First-principles data

aqueous [MoO3(O2)]²⁻, roughly trigonal bipyramidal, singlet, ligand bound by 2 O; ligand, in any protonation state: peroxide | B3LYP-D4/C-PCM with no outer waters | distance from the molybdenum center to the ligand's closest coordinating oxygen 1.979 Å | longest bond length from Mo to the ligand's O 2.038 Å | shortest bond length from Mo to oxo 1.753 Å | longest bond length from Mo to oxo 1.771 Å